| formula | symmetry | system | theory | remark | apparent Hall density at T = 295 K based on the magnitude of the average R_H [×10²² cm⁻³] | Hall mobility per nm of mean free path at 295 K [cm2/V·s] |
|---|---|---|---|---|---|---|
| hexagonal copper monoselenide | - | relaxed using the r2SCAN functional | r2SCAN with spin–orbit coupling + Boltzmann transport with a constant mean free path | the same calculation in r2SCAN missed its lab check; so anisotropic that a polycrystal's value can lie far from the mean | 1.06 | 2.38 |
| B2 TiRu | Pm-3m | r2SCAN structure | r2SCAN + Boltzmann transport with a constant mean free path | this method missed its lab check; the bands' parts of the mean Hall coefficient nearly cancel, so unequal scattering could change even its sign | 2.82 | 1.34 |